DFT results

crystal  case  method  remark  C_Q(⁷¹Ga) [MHz]
underdense amorphous InGaZnO4 of density 5.53 g/cm³  Ga atom (bonded to 4 O; 3.45 Å from the defect) at an O vacancy holding one H (charge +1; as H on metal; the missing O was bonded to 1 Ga and 2 Zn; nearest metals Ga at 1.7 Å, Zn at 1.8 Å, Zn at 2.4 Å, Zn at 3.3 Å and Zn at 3.4 Å)  LAK on r2SCAN geometries  such values missed their lab check; a learned potential made the glass  19.3